Computed values

crystal  system  functional  remark  harmonic wavenumber [cm-1]  harmonic frequency of the deuterated isotopologue (D replacing H) [cm-1]
Si(001)-2×1 with all other surface sites capped by H  band of the bend of CH bonded to C and Si (the 2nd highest in wavenumber of 3 such; one mode per cell) at the reacting site after the step C2H2(g) → C2H2* (at the two atoms of one dimer (bare Si and bare Si)), simulation cell of 2.4 nm²  r2SCAN+rVV10  the product may have lower forms  1056  756